Simulation summary

Ba3SrO2I4 (Cm, no. 8) by DFT-PBE → E_mix (ref. Sr2OI2 and Ba2OI2, both Ibam) 2.617 meV/atom